DFT results

crystal	case	method	remark	result
isolated Si⁰–Sn⁰ atom pair	lowest-energy state found, classical scattering from the repulsive branch, Si incident on Sn at rest, as a function of laboratory energy	scalar-relativistic r²SCAN	not checked against measurements	nuclear stopping cross section (at 124 eV) 148 eV Å²; nuclear stopping cross section (at 371 eV) 270 eV Å²; nuclear stopping cross section (at 1237 eV) 469 eV Å²
a-InGaZnO (In:Ga:Zn = 2:2:1)	Ga atom (bonded to 4 O; 3.49 Å from the defect) at interstitial H (charge +1; as a hydroxyl; nearest metals Ga at 2.3 Å, Ga at 2.5 Å, Ga at 2.6 Å, In at 2.7 Å and In at 3.5 Å)	r2SCAN	such values missed their lab check; a learned potential made the glass; includes a lasting rearrangement of the glass	quadrupole coupling C_Q of ⁷¹Ga 19.6 MHz; field-gradient asymmetry η 0.88